{"compound": "monoclinic CaIrZnSn", "space_group": "C2/m, no. 12", "method": "DFT-r2SCAN", "colour CIELAB (L*)": 76, "colour CIELAB (a*)": 5, "colour CIELAB (b*)": 3, "colour CIELAB (C*)": 6}
{"compound": "Ta2Rh5Al", "space_group": "Pbam", "method": "DFT-r2SCAN", "states at the Fermi level per eV per atom of its element (Ta 5d)": 0.16, "states at the Fermi level per eV per atom of its element (Rh 4d)": 0.095, "states at the Fermi level per eV per atom of its element (Al 3p)": 0.077}
{"compound": "Ca2PtAg", "space_group": "P21/m", "method": "DFT-r2SCAN", "calculated band gap with spin-orbit coupling [eV]": 0.00}
{"compound": "orthorhombic Zr2Ti2In3", "space_group": "Cmmm, no. 65", "method": "DFT-r2SCAN", "resistivity times mean free path along worst axis [×10⁻¹⁶ Ω m²]": 50.4}